Calculated properties

Task: estimate the PBE0-D3(BJ)//ωB97X-D3(BJ) result for the gas-phase dissociative electron attachment e⁻ + SnH2Br2 → SnH2Br⁻ + Br (remark: not checked against measurements).
Answer: thermochemical threshold Eth(0 K) 0.76 eV